Formula & Symmetry & System & Functional & Remark & Result \\
\hline
MgCrVO$_4$ & Imma & - & r2SCAN meta-GGA & - & cell volume per atom 10.4 A^3/atom \\
V4SiC2 & Cmcm & - & r²SCAN, for the best-conducting or the mean polarisation & above a zero of ε1 at 0.21 eV that is too damped to count & lowest plasmon energy (best-conducting or mean polarization) 21.97 eV \\
Nd$_4$Au$_2$O$_9$ & Pbcn & no spin & r2SCAN meta-GGA & - & E$_{form}$ -2.58 eV atom⁻¹ \\
Tb$_5$AgTl$_4$ & P4/mmm & - & r2SCAN meta-GGA & 4f moments left out; the magnetic order is undecided & total magnetic moment per atom 0.01 μB per atom \\